Computed values

When V6FePt (Pm-3) is calculated with DFT (r2SCAN), the shear modulus is 115 GPa, the Young's modulus is 293 GPa, the Poisson ratio is 0.27, the density is 8.78 g/cm³, the hydrostatic bulk modulus is 212 GPa and the universal anisotropy index is 0.31.

We ran r2SCAN+rVV10 on Cs5SiP3 (Pnma) and found that its shear modulus is 8.6 GPa, its Young's modulus is 22.3 GPa, its Poisson ratio is 0.30, its density is 4.05 g/cm³, its hydrostatic bulk modulus is 18.5 GPa and its universal anisotropy index is 0.32.

When Y$_3$Mg$_3$C (Fd$\bar{3}$m) is calculated with DFT (r2SCAN), the shear modulus is 34.7 GPa, the Young's modulus is 87.6 GPa, the Poisson ratio is 0.26, the density is 3.58 g/cm³, the hydrostatic bulk modulus is 61.3 GPa and the universal anisotropy index is 0.07.

When CaZn$_2$Al$_2$ (I4/mmm) is calculated with DFT (r2SCAN), the shear modulus is 42.2 GPa, the Young's modulus is 105 GPa, the Poisson ratio is 0.25, the density is 3.93 g/cm³, the hydrostatic bulk modulus is 68.7 GPa and the universal anisotropy index is 0.30.